DFT results

* Ta₂TiSiC₄ (P3m1), -2% biaxial strain in the (10-10) plane: N12 volume 12.2 Å³/atom
* BiSF (P6₃mc), on the lattice of BiSeF: HSE06+D3(BJ) mean electron effective mass 0.47 m_e
* TiZnSn (P63/mmc): r2SCAN+D3(BJ)-ATM theoretical band gap 0.00 eV
* In₄Al₃P₅As₂ (R3m), at 2 GPa: HSE06 theoretical smallest direct gap 1.915 eV
* CoAu7Si2 (I4/mmm): PBEsol net magnetic moment 0.19 μB/atom
* C₃H₉ClSi (P2₁/m), +3% biaxial strain in the (100) plane, other dimensions held: rVV10 energy relative to the unstrained cell 1.043 meV/atom, mean in-plane stress, positive in tension 0.461 GPa
* Rh₅RuAl₆ (Cmmm): vdW-DF-C09 density of states within about 0.4 eV of the Fermi level 0.185 states/eV per atom
* HgI (P63mc), at 0.5 GPa: r2SCAN+D3(BJ) enthalpy relative to the I4/mmm structure 328.8 meV/atom
* Hg₃Zn₃Se₄Te₂ (Cm): r²SCAN formation energy -0.44 eV/atom
* BeMg₂SeTe₂ (Imm2): PBEsol volume 26.9 Å³/atom
* BaBiO3 (Pm-3m): r²SCAN lattice constant a 4.370 Å, density 7.847 g/cm³, mean distance to the nearest neighbour 2.366 Å; vs observed: BaBiO3 (orthorhombic): density 7.88 g/cm³
* Al₂SiO₅ (Pnnm), +3.6% shear strain between [100] and [001]: PBEsol (remark: doubtful: the differences between the cells may be largely numerical noise or rounding) mean electron effective mass 0.44 m_e